Simulation summary

| compound | space group | case | theory | result |
|---|---|---|---|---|
| SnGeSSe | P21/m, No. 11 | biaxial ε∥ = -2%, (001) plane | rev-vdW-DF2 | strain energy 6.352 meV atom⁻¹; mean in-plane stress (negative in compression) -2.094 GPa |
| calcite-type InBO3 | R-3c | +2% uniaxial strain along [1-100] | PET-OMat-S (machine-learned potential) | strain energy 2.849 meV atom⁻¹; uniaxial stress (+ tensile, − compressive) 4.130 GPa |